{"formula": "PtTe4", "sg": "P4/m, tetragonal", "xc": "r²SCAN", "width of the hyperbolic range of photon energy [eV]": 0.00, "chroma C*": 3, "lightness L*": 90, "redness a*": -1, "yellowness b*": 2, "least plasma energy over polarisations [eV]": 5.01}
{"formula": "Ta2S", "sg": "P4/nmm, tetragonal", "xc": "r²SCAN", "width of the hyperbolic range of photon energy [eV]": 0.00, "chroma C*": 7, "lightness L*": 77, "redness a*": 3, "yellowness b*": 6, "least plasma energy over polarisations [eV]": 2.63}
{"formula": "Hf2Mg3N4", "sg": "R-3m, rhombohedral", "xc": "r²SCAN", "width of the hyperbolic range of photon energy [eV]": 0.07, "chroma C*": 14, "lightness L*": 45, "redness a*": 10, "yellowness b*": -9, "least plasma energy over polarisations [eV]": 1.48}
{"formula": "Hf4ZrN6", "sg": "Cmcm", "xc": "r²SCAN", "width of the hyperbolic range of photon energy [eV]": 0.28, "chroma C*": 10, "lightness L*": 49, "redness a*": 10, "yellowness b*": -2, "least plasma energy over polarisations [eV]": 2.60}